Rh2CaGe2 [P4/nmm, no. 129], neutral V_Ca, 30-atom cell by SG4 -> density of states within about 0.4 eV of the Fermi energy 0.456 states/eV per atom
Au4Pd2Ca [I4/mmm, no. 139] by r2SCAN -> density of states within about 0.4 eV of the Fermi energy 0.337 states/eV per atom
InBa4O [I4_1/a, no. 88] by r2SCAN+rVV10 -> density of states within about 0.4 eV of the Fermi energy 0.907 states/eV per atom
NiAg7Al8 [Pm-3m] by HSE06 -> density of states within about 0.4 eV of the Fermi energy 0.348 states/eV per atom, highest Γ-point phonon frequency of the simulation cell 284.8 cm^-1
Ca2Zn3GaGe4 [C222], Si substituting for Ge (site 1 of 3), 1 in 12 by LDA -> density of states within about 0.4 eV of the Fermi energy 0.248 states/eV per atom
In8Sr [I4/mmm, no. 139] by MS-PBEl -> density of states within about 0.4 eV of the Fermi energy 0.432 states/eV per atom
hP12-tungsten diboride [P6_3/mmc, no. 194], Mn_W, 1 in 16 by HISS -> density of states within about 0.4 eV of the Fermi energy 0.212 states/eV per atom
Nb3CN2 [P2_1, no. 4] by r2SCAN+D3(BJ) -> density of states within about 0.4 eV of the Fermi energy 0.331 states/eV per atom
Ir2NpSi2 [P4/nmm, no. 129], Zn_Si (5-fold site), 25% Zn by PBEsol (remark: not the ground state) -> density of states within about 0.4 eV of the Fermi energy 1.648 states/eV per atom, spin polarisation near the Fermi level 66.66 %, total spin magnetic moment of the cell 7.227 μB, largest on-site spin moment 3.504 μB
Ga4Pd3Y [P4/mmm, no. 123], Zn_Ga, 1 in 16 by SG4 -> density of states within about 0.4 eV of the Fermi energy 0.481 states/eV per atom
Hf3Ni2Zn9 [Immm] by vdW-DF -> density of states within about 0.4 eV of the Fermi energy 0.483 states/eV per atom
Rh4YCaGe4 [P4/mmm, no. 123], Zr_Y, 1 in 4 by r2SCAN+D3(BJ)-ATM -> density of states within about 0.4 eV of the Fermi energy 0.394 states/eV per atom